{"compound": "Pt2TiScCa", "space_group": "No. 119", "method": "HSE06", "DOS within ~0.4 eV of EF [states/eV per atom]": 0.608}
{"compound": "AlInSc4 (11-20) surface", "space_group": "No. 187", "system": "slab thickness = 9.8 Å", "method": "LDA", "work function [eV]": 3.9}
{"compound": "GaTa2C MAX phase", "space_group": "No. 194", "system": "Mn-on-Ta substitution (MnTa), site fraction 1/16", "method": "r2SCAN", "ΔE_sub [eV]": 1.1}
{"compound": "Cd11AlFe2", "space_group": "No. 8", "method": "r2SCAN", "D_calc [g/cc]": 8.110, "average nearest-neighbor distance ⟨dNN⟩ [Å]": 2.722, "unit cell dimension a [Å]": 7.157, "unit-cell parameter b [Å]": 8.411, "lattice parameter c [Å]": 9.358, "angle between the a and c axes of the conventional cell [°]": 91.39}
{"compound": "Rh4V3Ti", "space_group": "No. 139", "method": "r2SCAN", "DOS within ~0.4 eV of EF [states/eV per atom]": 1.131}
{"compound": "CoNdSb2 (100) surface", "space_group": "No. 129", "system": "slab thickness = 4.3 Å", "method": "PBEsol+DMFT", "maximum dynamically screened moment of a d shell in the paramagnetic state [Bohr magnetons]": 0.240, "largest equal-time local magnetic moment of any d shell [Bohr magnetons]": 1.407, "quasiparticle mass enhancement": 1.293}
{"compound": "NaAgAl2Se4", "space_group": "I-4", "method": "B1WC", "theoretical VBM–CBM gap [eV]": 2.8}
{"compound": "ZrTiZnGa", "space_group": "I-4m2", "system": "(100) surface, 4.1 Å film", "method": "PBEsol", "DOS within ~0.2 eV of EF [states/eV per atom]": 1.929}
{"compound": "AlIn4P5 (100) surface", "space_group": "No. 119", "system": "slab thickness = 6.1 Å", "method": "LDA", "electron affinity [eV]": 4.9}
{"compound": "AlB2-type TiB2", "space_group": "No. 191", "system": "Se-on-B substitution (SeB), site fraction 1/16", "method": "SCAN", "remark": "doubtful: it includes the strain energy of another functional's geometry", "ΔE_sub [eV]": 6.6}
{"compound": "chalcopyrite GaAgSe2", "system": "Sn-on-Ga substitution (SnGa), site fraction 1/8", "method": "r2SCAN", "ΔE_sub [eV]": 1.6}
{"compound": "Au2Pd8Te (100) surface", "space_group": "No. 12", "system": "slab thickness = 20.6 Å", "method": "BLYP", "DOS within ~0.2 eV of EF [states/eV per atom]": 0.745}